Calculated properties

| compound | symmetry | system | theory | bulk modulus B_0 [GPa] | experiment |
|---|---|---|---|---|---|
| Li3Cd | Fm-3m | on the lattice of Li3Au | DFT-LDA | 50 | - |
| CdK2P2Zn | P-6m2 | - | r²SCAN | 37 | - |
| LiNbO3-type magnesium metasilicate | - | - | MACE-MPA-0 (machine-learned potential) | 216 | MgSiO3 (perovskite): bulk modulus 264 GPa (single crystal, adiabatic, aggregate average, Brillouin spectroscopy) |
| zinc-blende gallium antimonide | F-43m | - | GGA-PBEsol | 52 | bulk modulus 56.5 GPa |